Task: estimate the r2SCAN result for the (0001) surface of LiPt5Cu3 in P-3m1.
Answer: work function Φ 5.7 eV

Task: estimate the r²SCAN+D4 result for the C6 La1 Si1(0001) surface in P6/mmm, #191.
Answer: work function Φ 3.4 eV

Task: estimate the r2SCAN result for the Si4 Tc1 V1(111) surface in Cmmm, #65.
Answer: work function Φ 5.0 eV

Q: What does r2SCAN give for the Ca1 Hg2 Pd9(116) surface in I4/mmm, #139?
A: The work function Φ is 4.5 eV.

Task: estimate the r²SCAN+rVV10 result for the Pt1 Se7 Ta2(100) surface in C2/m, #12.
Answer: work function Φ 5.2 eV

Q: What does r²SCAN+D4 give for the (0001) surface of nevskite (BiSe) in P-3m1?
A: The work function Φ is 4.9 eV.

Task: estimate the r2SCAN result for the Ga7 Pt2 Ru4(112) surface in I4/mmm, #139.
Answer: work function Φ 4.8 eV

Task: estimate the r2SCAN result for the B2 PdCu(110) surface.
Answer: work function Φ 5.0 eV

Task: estimate the r2SCAN result for the (02-21) surface of Tc3Co in R-3m.
Answer: work function Φ 4.7 eV

Task: estimate the r2SCAN result for the (11-20) surface of HfTa2Co2CuInSnGe in P3m1 (no spin).
Answer: work function Φ 4.3 eV

Q: What does r2SCAN give for the (111) surface of W4BeB4 in Cmcm?
A: The work function Φ is 4.7 eV.

Task: estimate the r2SCAN result for the B4 Nd1 Os1(110) surface in Pbam, #55.
Answer: work function Φ 3.3 eV

Task: estimate the r²SCAN+D4 result for the (0001) surface of ScSe2 in P-3m1.
Answer: work function Φ 6.6 eV

Task: estimate the r2SCAN result for the Pd5 Rh1(01-12) surface in P-3m1, #164.
Answer: work function Φ 5.1 eV

Task: estimate the r2SCAN result for the β-Ta2N(0001) surface.
Answer: work function Φ 4.8 eV

Task: estimate the r2SCAN result for the (110) surface of Nb4VS4 in I4/m.
Answer: work function Φ 3.6 eV